Computed values

HSE06 run on Cd₂STe (space group I4̄2d) finished: calculated width of the largest electronic gap close to EF = 1.585 eV, calculated ε(lowest unoccupied) − ε(highest occupied) = 1.585 eV
HISS run on barium titanium lead oxide (Ba₃Ti₂PbO₉) (space group Amm2), neutral oxygen self-interstitial (Oᵢ), 30-atom cell finished: calculated width of the largest electronic gap close to EF = 2.895 eV, calculated ε(lowest unoccupied) − ε(highest occupied) = 2.895 eV